First-principles data

When extra H atom at an interstitial site near the amorphous Al₂O₃/amorphous In₃GaZn₂O₈ interface (5.8 Å from interface 1 in a-Al₂O₃, bonded to 1 O for q = +1 and to 2 Al for q = -1) is calculated with HSE06 (remark: one site in one model; this method missed its lab check), the isotropic HFCC (1H) of the atom with the largest spin population, charge state 0 is 1406.7 MHz. We ran HSE06 on a near-interface interstitial H atom in the pseudomorphic Al₀.₅Ga₀.₅N-on-GaN(0001) stack (Ga-polar (0001) GaN/Al₀.₅Ga₀.₅N interface #1, site 5.3 Å into GaN, 1-fold coordinated to N at q = +1, 3-fold to Ga at q = -1) (remark: one site in one model; this method missed its lab check) and found that its isotropic HFCC (1H) of the atom with the largest spin population, charge state 0 is 1200.0 MHz. We ran HSE06 on extra H atom at an interstitial site near the amorphous Al₂O₃/amorphous InGa₃Zn₂O₈ interface (1.4 Å from interface 2 in a-InGa₃Zn₂O₈, bonded to 1 O for q = +1 and to 2 Ga for q = -1) (remark: one site in one model; this method missed its lab check) and found that its isotropic HFCC (1H) of the atom with the largest spin population, charge state 0 is 1357.0 MHz. When extra H atom at an interstitial site near the amorphous SiO₂/amorphous InGaZnO₄ interface (5.7 Å from interface 1 in a-SiO₂, bonded to 1 O for q = +1 and to 1 Si for q = -1) is calculated with HSE06 (remark: one site in one model; this method missed its lab check), the isotropic HFCC (1H) of the atom with the largest spin population, charge state 0 is 1456.0 MHz. When a near-interface interstitial H atom in the pseudomorphic Al₀.₂₅Ga₀.₇₅N-on-GaN(0001) stack (5.0 Å into the Al0.25Ga0.75N from interface 1, the Ga face, (0001), of GaN against Al0.25Ga0.75N, bonded to 1 Ga + 1 N at charge +1, bonded to 1 Al + 2 Ga at charge -1) is calculated with HSE06 (remark: one site in one model; this method missed its lab check), the isotropic HFCC (1H) of the atom with the largest spin population, charge state 0 is 1181.2 MHz. When oxygen vacancy with 2 incorporated hydrogen atoms near the interface of amorphous HfO₂ on amorphous InGaZn₄O₇ (0.2 Å from interface 1 on the amorphous HfO₂ side) is calculated with HSE06 (remark: one site in one model; this method missed its lab check), the isotropic HFCC (1H) of the atom with the largest spin population, charge state +1 is 364.2 MHz. We ran HSE06 on interstitial H near the interfaces of the Si(001)/SiO₂/HfO₂ stack (1.6 Å inside amorphous SiO₂ from interface 1 between SiO₂ and the upper (001) surface of Si, coordinated by 1 Si (q = +1) or 1 Si (q = -1)) (remark: one site in one model; this method missed its lab check) and found that its isotropic HFCC (1H) of the atom with the largest spin population, charge state 0 is 1452.8 MHz. When H interstitial near SiO₂ on polar-face 4H-SiC (7.0 Å into the 4H-SiC from interface 2, the C face, (000-1), of 4H-SiC against SiO2, bonded to 1 C + 1 Si at charge +1, bonded to 4 Si at charge -1) is calculated with HSE06 (remark: one site in one model; this method missed its lab check), the isotropic HFCC (1H) of the atom with the largest spin population, charge state 0 is 974.9 MHz. When Sn on In's site with added H near the interface of amorphous Al2O3 on bixbyite In2O3(001) (0.9 Å into the bixbyite In2O3 from interface 1) is calculated with HSE06 (remark: one site in one model; the passivant doesn't stay bonded at the defect; its depth differs with its charge; this method missed its lab check), the isotropic HFCC (1H) of the atom with the largest spin population, charge state +1 is 1193.8 MHz.